Calculated properties

When C₄H₄Br₂ (space group P1̄) is calculated with r2SCAN+D4, the electron effective mass is 1.53 electron masses.
We ran TM on Xe (space group P6₃/mmc) (at 8 GPa) and found that its computed band gap is 6.26 eV. As measured, Xe (solid) has a band gap of 9.3 eV (solid, at zero pressure).
We ran rev-vdW-DF2 on SnClI (space group Pnma) and found that its volume is 31.1 Å³ per atom.
When AlCu₂Pd₄Y (space group R3̄m) is calculated with r²SCAN, the formation energy is -0.61 eV per atom.